{"compound": "Sc₂HgSiO₆", "space_group": "P1̄, triclinic", "method": "r²SCAN+rVV10", "energy of formation [eV/atom]": -2.94}